Calculated properties

We ran DFT (r2SCAN) on La6CoO12 [R-3] and found that its ρ is 6.059 g/cm3, its average nearest-neighbour interatomic distance is 2.162 Å, its lattice parameter a is 10.22 Å, its unit-cell parameter c is 9.861 Å and its average nearest-neighbor distance at the 7-coordinate La site is 2.490 Å.

We ran r2SCAN+D3(BJ) on PF3 [Ama2] (at 1.5 GPa) and found that its ρ is 2.436 g/cm3, its average nearest-neighbour interatomic distance is 1.581 Å, its min. P–1NN distance is 1.580 Å and its largest P–ligand distance in the first coordination shell is 1.584 Å.

When Hf2InGa [Amm2] is calculated with DFT (r2SCAN), the ρ is 11.16 g/cm3, the average nearest-neighbour interatomic distance is 2.770 Å, the lattice parameter a is 4.247 Å, the unit-cell parameter b is 3.357 Å, the unit-cell parameter c is 11.30 Å and the average nearest-neighbor distance at the 9-coordinate In site is 2.947 Å.

When tetragonal PtCu₃Al₄ [#123] is calculated with DFT (r2SCAN), the ρ is 7.656 g/cm3, the average nearest-neighbour interatomic distance is 2.584 Å, the lattice parameter a is 3.080 Å, the unit-cell parameter c is 11.28 Å and the average nearest-neighbor distance at the 14-coordinate Pt site is 2.795 Å.

When rhombohedral RbIrS₂ [#166] is calculated with DFT (r2SCAN), the ρ is 6.732 g/cm3, the average nearest-neighbour interatomic distance is 2.620 Å, the lattice parameter a is 3.729 Å, the unit-cell parameter c is 21.00 Å and the average nearest-neighbor distance at the 6-coordinate Rb site is 3.221 Å.

We ran DFT (r2SCAN) on rhombohedral V₆WO₁₂ [#148] and found that its ρ is 5.915 g/cm3, its average nearest-neighbour interatomic distance is 1.950 Å, its lattice parameter a is 8.935 Å, its unit-cell parameter c is 8.301 Å and its average nearest-neighbor distance at the 6-coordinate V site is 2.023 Å.

When Y2Ir2Zn [Immm] is calculated with DFT (r2SCAN), the ρ is 10.46 g/cm3, the average nearest-neighbour interatomic distance is 2.722 Å, the lattice parameter a is 4.127 Å, the unit-cell parameter b is 5.830 Å, the unit-cell parameter c is 8.282 Å and the average nearest-neighbor distance at the 10-coordinate Ir site is 2.878 Å.

When hexagonal MoTaS₂Se₂ [#187] is calculated with rVV10, the ρ is 6.688 g/cm3, the average nearest-neighbour interatomic distance is 2.534 Å, the lattice parameter a is 3.359 Å, the unit-cell parameter c is 12.68 Å and the average nearest-neighbor distance at the 6-coordinate Ta site is 2.499 Å.